Computed values

When a vacancy of La next to interstitial H in hexagonal La2O3 (P-3m1) (charge -2, C1 but nearly Cs symmetry, local vibrational mode: the 3rd highest of 3, a bend or wag of H across its bond to O) is calculated with RPBE at r2SCAN's lattice (remark: its lab check passed, but had no case like this; may lie within the host's longitudinal optical band), the mode frequency (harmonic) is 555 cm-1.